DFT results

1. Co5 Cr1(010) (space group Cm), film thickness 6.2 Å: vdW-DF2 (remark: doubtful: the cells may be in different spin or electronic states, so their differences needn't come from the stated change) workfunction 4.83 eV
2. La2 P2 Pd5 (space group P4/mmm), neutral P self-interstitial (Pᵢ), supercell size: 36 atoms: hybrid DFT (HSE06) electronic density of states near the Fermi level (within about 0.4 eV) 0.235 states/eV per atom
3. ordered Sn₀.₄Ge₀.₆ (space group C2), Mn atom occupying a Sn lattice site (MnSn) (next to 2 Ge and 2 Sn), 1 of 12 replaced: DFT (r2SCAN) electronic density of states near the Fermi level (within about 0.4 eV) 0.164 states/eV per atom, degree of spin polarisation around E_F 26.24 %, total spin magnetic moment of the cell 3.388 μB, largest local spin magnetic moment μ_spin 4.003 μB
4. BaLaSi2 (space group P21/m), Lu substituting for Ba, 1 in 8: DFT (r2SCAN) electronic density of states near the Fermi level (within about 0.4 eV) 0.646 states/eV per atom
5. Mo3 Te8 Ti1 (space group Cm): hybrid DFT (HSE06) electronic density of states near the Fermi level (within about 0.4 eV) 0.311 states/eV per atom
6. Ca1 O4 Ru1 (space group I4₁/amd): DFT-LDA largest local spin magnetic moment μ_spin 0.912 μB
7. C1 N1 Nb2 (space group P3m1), W atom occupying a Nb lattice site (WNb) (site 3 of 4), 25% W doping: r2SCAN-L electronic density of states near the Fermi level (within about 0.4 eV) 0.412 states/eV per atom
8. Ir1 O3 Sr2, (100) film, approximately 7 Å thick, indexed in the ordered unit cell, with Co on the outermost Ir sites: hybrid DFT (HSE06) calculated E_gap 0.00 eV
9. Ca5 Ga2 Mg1 (space group Fmmm), neutral Mg vacancy (VMg), supercell size: 32 atoms: DFT (r2SCAN) average nearest-neighbor outward relaxation at the defect site 0.008 Å, greatest distance moved by any host atom 0.122 Å
10. Br6 Cs2 Ta1 (space group Fm3̄m): DFT (PBEsol) electronic density of states near the Fermi level (within about 0.2 eV) 1.016 states/eV per atom, G_H 6.72 GPa, Young's modulus E in the Hill approximation 16.97 GPa, c11 18.34 GPa, c12 8.66 GPa, c44 8.38 GPa
11. Ca5AuZn4 (space group P4/mmm), (110) surface, 7.6 Å film: PET-MAD-S 1.6 (machine-learned potential) surface energy γ 0.74 J/m²
12. ordered Mg₀.₅Cd₀.₅Te (space group P1), Ga atom occupying a Cd lattice site (GaCd) (site 1 of 2), 1 of 8 replaced: DFT (PBEsol) substitution energy E_sub 1.03 eV